Simulation summary

(100)-oriented ScGaO3 surface (No. 12), 18.8 Å thick film | LDA | calculated bandgap energy: 3.40 eV
MoSSe (No. 44) | MACE-MPA-0+D3(BJ) (machine-learned potential) | cell volume per atom: 18.9 Å^3/atom
HfSTe (No. 156), free-standing 2D crystal, 4 layers thick | vdW-DF-cx | electronic density of states near the Fermi level (within about 0.2 eV): 0.222 states/eV per atom
(100)-oriented ordered Sn0.5Si0.5O2 surface (No. 113), 9.1 Å thick film | r²SCAN (remark: doubtful: it includes the strain energy of another functional's geometry) | surface energy γ: 1.10 J/m2